First-principles data

DFT-PBE gives a sheet of AuCl an electron affinity χ of 3.58 eV.